{"compound": "InCo4S8", "space_group": "F-43m, no. 216", "system": "(001) slab, 9.6 Å thick film", "method": "HSE06", "DOS within ~0.2 eV of EF [states/eV per atom]": 0.259}
{"compound": "Sn6CuNi", "space_group": "R-3, no. 148", "system": "(11-20) slab, 9.3 Å thick film", "method": "PBEsol", "remark": "doubtful", "DOS within ~0.2 eV of EF [states/eV per atom]": 0.372}
{"compound": "Zn3AuPt2Y3", "system": "(10-10) slab, ~13 Å thick", "method": "HSE06", "DOS within ~0.2 eV of EF [states/eV per atom]": 0.547}
{"compound": "Si4C", "space_group": "R-3m", "method": "r2SCAN", "DOS within ~0.2 eV of EF [states/eV per atom]": 0.110}
{"compound": "Bi3Te2Se2", "space_group": "C2/m, no. 12", "system": "(110) slab, 12.5 Å thick film", "method": "HSE06", "DOS within ~0.2 eV of EF [states/eV per atom]": 0.273}
{"compound": "Al2Ni2CoTi", "system": "(010) slab, ~12 Å thick, indexed on the ordered crystal's axes, outermost Al replaced by Ge", "method": "PBEsol", "DOS within ~0.2 eV of EF [states/eV per atom]": 0.669}
{"compound": "PtIrYSi2", "space_group": "P4/nmm, no. 129", "method": "r2SCAN", "DOS within ~0.2 eV of EF [states/eV per atom]": 0.288}
{"compound": "CdPdCa", "space_group": "Pnma, no. 62", "system": "(010) slab, 8.6 Å thick film", "method": "optB88-vdW", "remark": "doubtful", "DOS within ~0.2 eV of EF [states/eV per atom]": 0.455}